Task: estimate the PBEsol ΔSCF on HSE06 geometries result for a Si atom (bonded to 3 O at 1.60 to 1.64 Å and 1 Si at 2.38 Å; 1.3 Å from the defect's centre; 2.2 Å into the amorphous SiO2 from the interface) at an O vacancy (charge 0; 2.2 Å into the amorphous SiO2 from the interface) in a stack of SiO2-on-silicon system with (111) substrate orientation (remark: atoms' shifts narrowly missed their lab check; one small model of the interface; the frozen core made Si's shifts 12% too large in test molecules; includes this model's interface dipole).
Answer: ΔEB(Si 2p) referenced to the mean EB inside the Si without the defect 2.44 eV, initial-state part of ΔEB(Si 2p) w.r.t. the mean EB of interior sites in the Si with the defect absent 0.86 eV and final-state shift ΔEFS(Si 2p) from the mean line inside defect-free Si 1.58 eV

Task: estimate the LDA result for perovskite SrTiO3:Bi,Li (1 Bi_Sr + 1 Li_Sr per 8 f.u.) (lowest arrangement found, stress-free, space group Pmm2, pseudocubic axes a ≤ b ≤ c) (remark: not checked against measurements; its symmetry isn't settled; omits the quantum motion that keeps real SrTiO3 non-polar; includes local shifts around the defects).
Answer: mean polar displacement Δ_Ti along a 0.000 angstrom, mean polar off-centring of titanium along the b axis 0.000 angstrom and average c-axis polar displacement of titanium atoms 0.162 angstrom